| formula | system | functional | remark | C_Q(¹⁷O) [MHz] |
|---|---|---|---|---|
| InGaZnO4 in a low-density amorphous state at 5.24 g/cm³ | O atom (bonded to 2 In and 1 Ga; 4.00 Å from the defect) at an O vacancy (charge +2; the missing O was bonded to 1 In and 3 Zn; nearest metals In at 2.2 Å, Zn at 2.3 Å, Zn at 2.4 Å, Zn at 2.5 Å and Ga at 3.6 Å) | LAK on r²SCAN geometries | such values missed their lab check; a learned potential made the glass; includes a lasting rearrangement of the glass | 1.95 |